Formula & Functional & Conduction band offset E_c(SnO) − E_c(HfS3) [eV] \\
\hline
1L-SnO/1L-HfS3 & r2SCAN+rVV10 with HSE06 band edges & 2.44 \\